With PBEsol, we obtain for a (010) film of PbO2 (about 15 Å thick, with S for the outermost O) an average nearest-neighbor distance ⟨dNN⟩ of 2.182 Å, a vertical distance between the top and bottom atoms of 15.00 Å and a first-neighbor distance from a substitutional site to the film's host atoms of 2.458 Å. Calculations on cubic TiMoMn₄ (F4̄3m) with r²SCAN yield a unit cell dimension a of 6.647 Å. With r²SCAN, we obtain for Pd(As) in tetragonal CdAs₂ (I4₁22) (1 in 16) a substitutional energy of 1.52 eV. With MACE-MPA-0 (machine-learned potential), we obtain for tetragonal Co₄PtNi₁₅ (P4/mmm) a ΔEf of 0.00 eV atom⁻¹. Calculations on the (112̄0) surface plane of rhombohedral Cd₂Zn₂S₃Te (R3m) (4.0 Å film) with PBEsol yield a calculated direct gap Eg,dir of 2.411 eV. With r²SCAN+SOC, we obtain for V(Ir)× (site 1 of 3) in orthorhombic Ir₅AuZn₆ (Immm) (24-atom cell) an average DOS within approximately ±0.4 eV of the Fermi level of 0.522 states/eV per atom. With PBEsol+U, we obtain for the (001) surface plane of tetragonal Na₄UO₅ (I4/m) (4.6 Å film) (remark: doubtful: it includes the strain energy of another functional's geometry) a surface energy per unit area of 0.55 J m⁻². With HISS+SOC, we obtain for rhombohedral SrSn₂As₂ (R3̄m) (remark: doubtful: so small a gap may close between the k-points) a calculated electronic band gap of 0.06 eV. With GAM, we obtain for the (010) surface of Cs2Pb2STe2 (C2/m) (13.1 Å film) an IP of 3.13 eV. With HISS, we obtain for the (112̄0) surface plane of rhombohedral Cd₄ZnSSe₄ (R3m) (6.3 Å film) (remark: doubtful: it includes the strain energy of another functional's geometry) a surface energy per unit area of 0.39 J m⁻². Calculations on NbRh3 (Pm-3m) with PBEsol yield an average DOS within approximately ±0.2 eV of the Fermi level of 0.551 states/eV per atom and an average Fermi velocity of 5.320 10⁵ m/s. With HSE06, we obtain for hexagonal GdAgSi (P6̄2m) an average DOS within approximately ±0.2 eV of the Fermi level of 0.107 states/eV per atom, a spin polarisation of the electronic states near the Fermi level of 7.90 % and a largest on-site spin moment of 7.084 μB.